First-principles data

crystal  space group  system  functional  remark  result
Fe2Sb3  R-3c  -  PBEsol+SOC  -  density of states within about 0.2 eV of the Fermi level 0.747 states/eV per atom; largest spin moment on one atom 0.516 μB; largest orbital moment on one atom, in size 0.026 μB
Hf2MnSe3S3  Cm  using the Ti2MnSe3S3 cell parameters  HSE06  -  density of states within about 0.2 eV of the Fermi level 0.067 states/eV per atom; spin polarisation near the Fermi level 73.14 %; largest spin moment on one atom 3.561 μB
Mo2As3  C2/m  ε_[001] = +2%, uniaxial  r2SCAN  -  longest distance from As to its first shell of neighbours 2.614 Å; mean transverse strain -0.479 %
C24H28N2O4  C2/c  at 3 GPa  SCAN0  -  calculated smallest direct gap 2.896 eV
Pt5Au  Cmmm  -  r2SCAN  -  formation energy 0.0 eV/atom
Ge7Si6C3  R3m  at 3 GPa  r2SCAN  -  change in volume -2.914 %
TaTi2Si3C6  P3m1  -  PET-OMat-S (machine-learned potential)  -  volume 12 Å³/atom
C28H16S2  P2_1/c  -  r2SCAN+D3(BJ)  without LO-TO splitting  highest zone-center phonon frequency 3256 cm-1